We ran SCAN+rVV10 on a silicon substitutional on gallium (site 1 of 2) in Al1 Ga2 N3 (P31m) (substituted fraction x = 1/12) (remark: doubtful: it includes the strain energy of another functional's geometry) and found that its ΔE_sub is 0.7 eV. When Ag substituting for Ge in ZnGeO3 (Pnma) (1 in 8) is calculated with r²SCAN+D3(BJ) (remark: doubtful: it includes the strain energy of another functional's geometry), the ΔE_sub is 6.8 eV. We ran HSE on an antimony substitutional on indium (11-fold site) in In3 Pd2 (P-3m1) (substituted fraction x = 1/18) (remark: doubtful: it includes the strain energy of another functional's geometry) and found that its ΔE_sub is 0.4 eV. We ran GGA-PBEsol on a manganese substitutional on iron in Ca1 Fe1 O5 Sb1 (C2/c) (substituted fraction x = 1/4) and found that its ΔE_sub is -0.5 eV.